## slab of Ge(111) whose top-layer atoms are each capped with one H, etch step (*Ge)3GeH + H(g) → (*Ge)2GeH2 + *Ge• (H• breaking the Ge-Ge back bond), 1.25 nm² cell
r2SCAN+rVV10 results
new Ge-H bond length in the product: 1.55 Å